r²SCAN+rVV10 run on bare Ru(0001), reaction Ru(EtCp)2 → C14H17Ru* + H* (by C-H scission; Ru(EtCp)2 = bis(ethylcyclopentadienyl)ruthenium) at a full inhibitor layer of ethanol (bound by EtOH → C2H5O* + ½ H2; 5.7 per nm²), 1.57 nm² cell (remark: not checked against measurements; the inhibitors move aside, over an unknown barrier) finished: transition-state energy (relative to the separated reactants) = 0.94 eV, activation barrier (from the adsorbed state) = 1.59 eV, shift of the transition-state energy by the inhibitor (inhibited less uninhibited surface, each at its best site) = 3.23 eV, reaction energy (from the separated reactants to the adsorbed products) = -0.08 eV
optB88-vdW//r²SCAN+rVV10 run on W native oxide, modeled as a-WO3 with 4.1 OH/nm², reaction O-H* + Hf(NMe2)4 → O-Hf(NMe2)3* + HNMe2 (Hf(NMe2)4 = tetrakis(dimethylamido)hafnium) at a full inhibitor layer of trimethoxy(propyl)silane (bound by Si(nPr)(OMe)3 + H* → SiC5H13O2* + CH4O; 2.0 per nm²), less one molecule per cell,, 1.46 nm² periodic slab model (remark: not checked against measurements; from a constrained structure, not a true saddle; one patch of a glass that a learned potential made) finished: transition-state energy (relative to the separated reactants) = -0.86 eV, activation barrier (from the adsorbed state) = 0.55 eV, shift of the transition-state energy by the inhibitor (inhibited less uninhibited surface, each at its best site) = 0.59 eV
r²SCAN+rVV10 run on bare W(110), reaction [C2H6N]* + HfCp2Cl2 → Cl* + [C2H6N]Hf(C5H5)2Cl (HfCp2Cl2 = dichlorobis(cyclopentadienyl)hafnium) at a full inhibitor layer of bis(dimethylamino)dimethylsilane (bound by SiMe2(NMe2)2 → SiC4H12N* + C2H6N*; 1.3 per nm²), 1.48 nm² cell (remark: not checked against measurements; from a constrained structure, not a true saddle) finished: transition-state energy (relative to the separated reactants) = 1.37 eV, activation barrier (from the adsorbed state) = 1.83 eV
optB88-vdW//r²SCAN+rVV10 run on amorphous Si3N4, surface groups: 4.3 NH2/nm² + 4.3 NH/nm², reaction NH2* + FC6H4NH2 → C6H5FN* + NH3, 1.16 nm² periodic slab model (remark: r2SCAN+rVV10 missed its lab check on barriers; its edge-sharing tetrahedra may be unusually reactive; one patch of a glass that a learned potential made; the slab has a lower form) finished: transition-state energy (relative to the separated reactants) = 0.75 eV
r²SCAN+rVV10 run on a-Al2O3 (7.2 OH/nm²), reaction O-H* + Ru(tmm)(CO)3 → O-Ru(CO)3(tmm·H)* (Ru(tmm)(CO)3 = tricarbonyl(trimethylenemethane)ruthenium) at a full inhibitor layer of aniline (bound by aniline + OH* → C6H6N* + H2O; 4.5 per nm²), 1.11 nm² periodic slab model (remark: not checked against measurements; from a constrained structure, not a true saddle; one patch of a glass that a learned potential made; the slab has a lower form) finished: transition-state energy (relative to the separated reactants) = 8.01 eV, activation barrier (from the adsorbed state) = 8.49 eV, shift of the transition-state energy by the inhibitor (inhibited less uninhibited surface, each at its best site) = 7.54 eV
ωB97M-V//r²SCAN+rVV10 run on a-Ta2O5 (4.7 OH/nm²), reaction O-H* + MoO2Cl2 → O-MoO2Cl* + HCl at a full inhibitor layer of (dimethylamino)trimethylsilane (bound by SiMe3(NMe2) + H* → SiC3H9* + C2H7N; 3.9 per nm²), 1.27 nm² periodic slab model (remark: not checked against measurements; from a constrained structure, not a true saddle; one patch of a glass that a learned potential made; the constraint may raise the top; the slab has a lower form; the true top may be higher) finished: transition-state energy (relative to the separated reactants) = 1.95 eV, activation barrier (from the adsorbed state) = 2.40 eV, shift of the transition-state energy by the inhibitor (inhibited less uninhibited surface, each at its best site) = 3.07 eV
r²SCAN+rVV10 run on H-terminated Si(100)-(2×1), one H per surface dimer atom, reaction Si-H* + Hf(NMe2)4 → Si-Hf(NMe2)3* + HNMe2 (Hf(NMe2)4 = tetrakis(dimethylamido)hafnium) at a full inhibitor layer of butylphosphonic acid (bound by BuPO3H2 + H* → PC4H10O3* + H2; 5.1 per nm²), less one molecule per cell,, 1.18 nm² periodic slab model (remark: not checked against measurements; a structure isn't fully relaxed; a surface atom is drawn up, over an unknown barrier; from a constrained structure, not a true saddle; its electronic state is in doubt; other bonds change too) finished: transition-state energy (relative to the separated reactants) = 6.51 eV, activation barrier (from the adsorbed state) = 7.18 eV
r²SCAN+rVV10 run on clean (110) facet of Mo, reaction MoO2(acac)2 → C10H13MoO6* + H* (by C-H scission; MoO2(acac)2 = bis(acetylacetonato)dioxomolybdenum) at a full inhibitor layer of bis(dimethylamino)dimethylsilane (bound by SiMe2(NMe2)2 → SiC6H17N2* + ½ H2; 2.0 per nm²), less one molecule per cell,, 1.54 nm² periodic slab model (remark: not checked against measurements) finished: transition-state energy (relative to the separated reactants) = -5.06 eV, activation barrier (from the adsorbed state) = 0.68 eV, shift of the transition-state energy by the inhibitor (inhibited less uninhibited surface, each at its best site) = 1.47 eV, reaction energy (from the separated reactants to the adsorbed products) = -5.87 eV
r²SCAN+rVV10 run on unpassivated monoclinic HfO2(-111) surface, reaction Hf(NEtMe)4 → Hf(NEtMe)3* + NEtMe* (dissociative adsorption), 1.31 nm² simulation cell (remark: this method missed its lab check on barriers; a higher saddle may lie on the way; a lower path may exist; crowded by its periodic images; the saddle covers only a later part of the step) finished: transition-state energy (relative to the separated reactants) = -2.93 eV, reverse barrier = 0.57 eV
rev-vdW-DF2 on r²SCAN+rVV10 geometries run on borophosphosilicate glass with three B and two P to 14 Si (modelled as Si28B6P4O75), reaction P-O + NH3 → P-NH2 + H-O of one molecule with one P-O bond, at one 1.56 Å bond picked for a low transition state, with the attacked P bonded to 4 O, and the leaving O to 1 B and 1 P at an angle of 110° to the bond (remark: barely checked against measurements; the glass is a bond-switching model; other bonds change too; probably about 0.2 eV too low, to judge by coupled cluster on molecules; the highest of 2 saddles; includes a lasting rearrangement of the glass) finished: transition-state energy (relative to the free gas and the empty glass) = 0.98 eV
r²SCAN+rVV10 run on a-SiO2 (4.1 OH/nm²), reaction [C5H9O2]* + Hf(NMe2)4 → NMe2* + [C5H9O2]Hf(NMe2)3 (Hf(NMe2)4 = tetrakis(dimethylamido)hafnium) at a full inhibitor layer of pivalic acid (bound by tBuCOOH + OH* → C5H9O2* + H2O; 2.8 per nm²), less one molecule per cell,, 1.45 nm² periodic slab model (remark: not checked against measurements; an unconfirmed saddle; one patch of a glass that a learned potential made; the slab has a lower form) finished: transition-state energy (relative to the separated reactants) = 0.19 eV, activation barrier (from the adsorbed state) = 1.14 eV
rev-vdW-DF2//r²SCAN+rVV10 run on clean (111) facet of Cu, reaction [C2H3O2]* + HfCp2Cl2 → Cl* + [C2H3O2]Hf(C5H5)2Cl* (HfCp2Cl2 = dichlorobis(cyclopentadienyl)hafnium) at a full inhibitor layer of acetic acid (bound by AcOH → C2H3O2* + ½ H2; 6.7 per nm²), 1.48 nm² periodic slab model (remark: not checked against measurements; a higher saddle may lie on the way; a surface atom is drawn up, over an unknown barrier; an unconfirmed saddle) finished: transition-state energy (relative to the separated reactants) = 0.82 eV, activation barrier (from the adsorbed state) = 1.18 eV